Computed values

- Au9Mg2 (space group P-1, no. 2), neutral magnesium vacancy (VMg), calculated in a cell of 33 atoms: DFT-r2SCAN average outward relaxation of the first-neighbor shell around the defect -0.031 angstrom, largest host-atom relaxation distance 0.060 angstrom
- AuMg2Sr (110) surface (space group Cmcm, no. 63), 8.2 Å thick: BEEF-vdW (remark: doubtful) average DOS within approximately ±0.2 eV of the Fermi level 0.805 states/eV per atom
- Ga6N2P3As (space group P3m1, no. 156), arsenic-site silicon (SiAs), sublattice concentration 1/4: DFT-r2SCAN ΔE_sub 1.15 eV
- Hf4SeSTe6 (space group P3m1): HSE06+D3(BJ) (remark: doubtful: it includes the strain energy of another functional's geometry) energy of mixing ΔE_mix (reference states: Hf2SeTe3 and Hf2STe3, both in space group P-3m1) -0.737 meV per atom
- MnP-type ZrTe (110) surface, 5.0 Å thick: v2-sregTM average DOS within approximately ±0.2 eV of the Fermi level 1.176 states/eV per atom
- SnVHfS6 (space group Cm, no. 8), free-standing 2D crystal, 1-layer: r²SCAN+D3(BJ) E_vac − E_CBM 6.10 eV
- Mg2Si (space group Pnma), Cd substituting for Mg (13-fold site), 1 in 32: DFT-r2SCAN average DOS within approximately ±0.4 eV of the Fermi level 0.180 states/eV per atom
- Ga8PtNiIr2Sr4 (space group Cm, no. 8): DFT-PBEsol E_f -0.57 eV per atom
- Ga3AlIn6P2As8 (space group C2, no. 5): GAM (remark: doubtful: it includes the strain energy of another functional's geometry) E_f -0.10 eV per atom
- Ti4Sr4O11 (space group Pmm2, no. 25): DFT-HSE06 average DOS within approximately ±0.4 eV of the Fermi level 0.149 states/eV per atom, spin polarization near the Fermi level 58.67 %, largest local magnetic moment (spin contribution) 0.285 μB
- Nb2Ru2Al (space group C2/m): DFT-r2SCAN volume 16.3 Å³/atom
- NiZnYGe2 (100) surface (space group I-4m2, no. 119), 4.0 Å thick: DFT-PBEsol (remark: doubtful) average DOS within approximately ±0.2 eV of the Fermi level 0.379 states/eV per atom
- Al5Co2Ta (space group I4/mmm, no. 139), neutral tantalum vacancy (VTa), pure-element reservoirs, 40-atom supercell: DFT-r2SCAN E_f 1.62 eV
- ordered GaP0.25Sb0.75 (space group R3m, no. 160): PBEsol+D3(BJ) average DOS within approximately ±0.4 eV of the Fermi level 0.057 states/eV per atom
- Ti4Ir7Si6 (space group Im-3m): DFT (LDA) average DOS within approximately ±0.4 eV of the Fermi level 0.688 states/eV per atom
- BeSe (space group P4/nmm, no. 129), selenium-site iodine (ISe), sublattice concentration 1/16: r²SCAN+D3(BJ) lattice parameter a 3.652 angstrom, c lattice constant 5.587 angstrom, mean dopant-site bond length (CN = 4) 2.621 angstrom, relative change in mean atomic volume 1.099 %